{"compound": "tetragonal Cu3BiS4", "space_group": "I-42m, no. 121", "system": "neutral bismuth vacancy, 32-atom cell, from the pure elements", "method": "SevenNet-l3i5 (machine-learned potential)", "E_form [eV]": 2.54}
{"compound": "Zr5N5O2", "space_group": "C2/m", "system": "neutral Zr vacancy (next to 5 N and 1 O), 36-atom cell, from the pure elements", "method": "r2SCAN", "E_form [eV]": 6.59}
{"compound": "elpasolite cesium sodium iron chloride", "system": "neutral cesium interstitial, 30-atom cell, from the pure elements", "method": "PET-OMat-S (machine-learned potential)", "E_form [eV]": -0.72}
{"compound": "TaNbGe4", "space_group": "C2/m", "system": "neutral Ge vacancy (next to 5 Ge, 3 Nb and 2 Ta), 48-atom cell, from the pure elements", "method": "PET-OMat-S (machine-learned potential)", "E_form [eV]": 2.13}
{"compound": "cubic RuIr3", "space_group": "Pm-3m, no. 221", "system": "neutral boron at an interstitial site, 32-atom cell, Ru-rich", "method": "r2SCAN", "remark": "doubtful", "E_form [eV]": 0.79}
{"compound": "trigonal CoGa2Al6", "space_group": "P31m, no. 157", "system": "neutral aluminum antisite on the gallium site, 54-atom cell, from the pure elements", "method": "rev-vdW-DF2", "remark": "doubtful: it includes the strain energy of another functional's geometry", "E_form [eV]": 0.20}
{"compound": "La5YSb6", "space_group": "C2/m", "system": "neutral Sb vacancy (site 1 of 2), 36-atom cell, from the pure elements", "method": "HSE06", "remark": "doubtful: it includes the strain energy of another functional's geometry", "E_form [eV]": 3.31}
{"compound": "ZrSnSe4", "system": "neutral selenium vacancy (site 1 of 3) in a sheet, 36-atom cell, from the pure elements", "method": "r2SCAN", "remark": "doubtful", "E_form [eV]": 2.83}
{"compound": "Mo5S6Se4", "space_group": "Cm", "system": "neutral S interstitial, 30-atom cell, from the pure elements", "method": "HSE06+D3(BJ)", "remark": "doubtful: it includes the strain energy of another functional's geometry", "E_form [eV]": 2.81}
{"compound": "trigonal ordered In0.25Al0.75P0.625As0.375", "space_group": "P3m1, no. 156", "system": "neutral indium antisite on the phosphorus site (site 5 of 5), 48-atom cell, from the pure elements", "method": "PET-OMat-S (machine-learned potential)", "E_form [eV]": 3.57}
{"compound": "Sc2Pt8As", "space_group": "P4/mmm", "system": "neutral Pt vacancy (site 3 of 3), 33-atom cell, from the pure elements", "method": "HSE06", "remark": "doubtful: it includes the strain energy of another functional's geometry", "E_form [eV]": 1.47}
{"compound": "La6YS8", "space_group": "I4/mmm", "system": "neutral Y-on-La antisite, 30-atom cell, from the pure elements", "method": "LDA", "remark": "doubtful: it includes the strain energy of another functional's geometry", "E_form [eV]": 0.44}
{"compound": "monoclinic MgPbSn4Se6", "space_group": "P2/m, no. 10", "system": "neutral selenium vacancy (site 2 of 4), 24-atom cell, from the pure elements", "method": "vdW-DF2", "remark": "doubtful: it includes the strain energy of another functional's geometry", "E_form [eV]": 1.70}
{"compound": "trigonal ZrNiCuAl", "space_group": "P-3m1, no. 164", "system": "neutral nickel vacancy, 32-atom cell, from the pure elements", "method": "BEEF-vdW", "remark": "doubtful: it includes the strain energy of another functional's geometry", "E_form [eV]": 1.81}
{"compound": "triclinic ordered Si0.5Ge0.1875Sn0.3125", "space_group": "P1, no. 1", "system": "neutral silicon vacancy (site 6 of 8), 32-atom cell, from the pure elements", "method": "r2SCAN", "remark": "doubtful: a label or description may not fit the structure that was computed", "E_form [eV]": 1.76}
{"compound": "BaAg2InSe4", "space_group": "I-42m", "system": "neutral Se vacancy, 32-atom cell, from the pure elements", "method": "HSE06", "remark": "doubtful: it includes the strain energy of another functional's geometry", "E_form [eV]": 0.47}